cesium aluminum selenide (CsAlSe2) (#15) / PBEsol / E_f: -1.17 eV/atom
niobium gallium carbide (Nb4GaC3) (#194) / PBEsol / atomic volume: 12.6 Å3/atom